Simulation summary

According to RPBE, GaY5SiS3 [Cm, #8] has an adsorption energy of N by RPBE of -0.80 eV.
At the r2SCAN meta-GGA level, Co5Pd10B [I4] shows a formation energy of 0.0 eV per atom.
According to r2SCAN meta-GGA, MgAu3 [I4/mmm] has a shear modulus of 35 GPa and a Young's modulus of 97 GPa.
At the r2SCAN meta-GGA level, the (103) surface of stannite Cu2ZnSiTe4 [I-42m] shows a surface energy of 0.4 J/m².